Simulation summary

* TeH + rearranged NiPr2⁺ + 2e⁻ channel in the electron ionization of gas-phase TeH(NiPr2): B2GP-PLYP-D3(BJ)//ωB97X-D3(BJ) (remark: not checked against measurements) thermochemical threshold energy at 0 K 6.22 eV
* InGaZnO4 (amorphous, quench rate = 3 K/ps), O atom (of a hydroxyl; neighbours Ga at 1.95 Å (which has 5 O), In at 2.12 Å (6 O); H at 0.982 Å; 0.98 Å from the defect) at interstitial H (charge +1; as a hydroxyl; nearest metals Ga at 2.3 Å, Ga at 2.6 Å, In at 2.8 Å, Zn at 2.9 Å and In at 3.0 Å), 1 eV broadening, energy scale calibrated to ZnO's measured peak: r²SCAN with half a core hole (remark: such values missed their lab check; a learned potential made the glass; includes a lasting rearrangement of the glass) onset of the O K-edge absorption (where the cross-section reaches 0.25 Mb) 533.32 eV, centroid of the O K-edge absorption (over 528 to 548 eV) 540.41 eV, peak energy of the O K-edge absorption (1st of 3 peaks) 535.1 eV, peak energy of the O K-edge absorption (2nd of 3 peaks) 539.1 eV, peak energy of the O K-edge absorption (3rd of 3 peaks) 540.8 eV
* 4H-SiC (space group P63mc), Cl on C's site next to interstitial H, on the quasi-cubic site of C, net spin 0 μB at charge +2 and 1 μB at charge +1: HSE (remark: such values missed their lab check) relaxation energy (charge +2, from the geometry of charge +1) 0.68 eV, Huang Rhys factor (charge +2, from the geometry of charge +1) 13, effective phonon energy (charge +2, along the +2/+1 configuration coordinate) 48 meV, relaxation energy (charge +1, from the geometry of charge +2) 0.37 eV, Huang Rhys factor (charge +1, from the geometry of charge +2) 7.6, effective phonon energy (charge +1, along the +2/+1 configuration coordinate) 41 meV
* lone gallium adatom on suspended monolayer 1H-MoSe2 with one Mo vacancy and its entire first Se coordination shell of six atoms also vacant, where it lands, in a periodic sheet of 74 atoms: HSE06+rVV10 on r²SCAN+rVV10 geometries highest filled level relative to the vacuum (on the atom's side) -5.71 eV, lowest empty level relative to the vacuum (on the atom's side) -5.01 eV
* the gas-phase protolysis SiHCl(CH3)2 + HCl → SiHCl2CH3 + CH4: transition-state theory with Eckart tunneling on CCSD(T)//ωB97X-D3(BJ) (remark: the same calculation in ωB97M-V missed its lab check on rates) log10 of the rate constant in cm³ molecule⁻¹ s⁻¹ (100 °C, high-pressure limit) -37.0, log10 of the rate constant in cm³ molecule⁻¹ s⁻¹ (200 °C, high-pressure limit) -32.0, log10 of the rate constant in cm³ molecule⁻¹ s⁻¹ (300 °C, high-pressure limit) -28.7, log10 of the rate constant in cm³ molecule⁻¹ s⁻¹ (400 °C, high-pressure limit) -26.4
* MgZn7Se8 (space group F-43m), Nb on Zn's site, an ordered alloy, on the 4b site with 4 Se neighbours at a mean 2.47 Å: r²SCAN with HSE06 band edges (remark: less sure for a partly filled d or f shell; a charge may not be stable; an unsure finite-size correction; the host's gap may be too narrow) transition level above valence band (+3/+2) 0.21 eV, transition level below conduction band (+3/+2) 2.28 eV
* surface step NiCl2* + Si* → NiCl* + SiCl* on the Si-terminated NiSi2(111) surface carrying 15.6 preadsorbed Si per nm², 1.15 nm² cell: harmonic transition-state theory on r²SCAN+rVV10//rev-vdW-DF2 (remark: the same calculation in rev-vdW-DF2 missed its lab check on clean surfaces' barriers; an adsorbed state may be short-lived; it may split as it lands; the surface itself rearranges; a lower path, on which other bonds change too, may exist; the path may rise further; only an estimate, as no saddle converged) log10 of the forward rate constant in s⁻¹ (200 °C, per site at unit coverages) 7.9, log10 of the forward rate constant in s⁻¹ (300 °C, per site at unit coverages) 8.7, log10 of the forward rate constant in s⁻¹ (400 °C, per site at unit coverages) 9.3
* amorphous ternary oxide containing indium and gallium in a mole ratio of 1 to 5, Ga atom (bonded to 5 O; 3.97 Å from the defect) at an O vacancy with one H 3.2 Å away (charge -1; as H on metal; the missing O was bonded to 3 Ga; the metals nearest to the vacant site are Ga at 1.6 Å, In at 1.8 Å, Ga at 2.1 Å, Ga at 3.1 Å and Ga at 3.4 Å): LAK on r²SCAN geometries (remark: such values missed their lab check; a learned potential made the glass; metals trap two of the electrons, and in HSE06 such forms are almost never as stable as charge +1) quadrupole coupling C_Q of ⁷¹Ga 18.2 MHz